Computed values

Rh<sub>2</sub>MnTi<sub>3</sub> (P4/mmm) was studied in r2SCAN, where its elastic modulus c<sub>11</sub> equals 291 GPa, its elastic modulus c<sub>12</sub> equals 160 GPa, its elastic modulus c<sub>13</sub> equals 154 GPa, its elastic modulus c<sub>33</sub> equals 325 GPa, its elastic modulus c<sub>44</sub> equals 71.7 GPa and its elastic modulus c<sub>66</sub> equals 75.5 GPa.